DFT-r2SCAN run on Rb2PdCd2Cl8 [C2/m] finished: maximum phonon frequency at Γ (simulation cell) = 335.8 1/cm
DFT-r2SCAN run on ordered In0.5Ga0.5P0.5Sb0.5 [Cm] finished: maximum phonon frequency at Γ (simulation cell) = 340.2 1/cm
DFT-r2SCAN run on PbCd5Te6 [R3] finished: maximum phonon frequency at Γ (simulation cell) = 149.3 1/cm
PET-OMAD-S (machine-learned potential) run on Ag3Au [P63/mmc] finished: maximum phonon frequency at Γ (simulation cell) = 169.9 1/cm, enthalpy of mixing ΔH_mix with respect to pure P63/mmc gold and P63/mmc silver = -38.35 meV/atom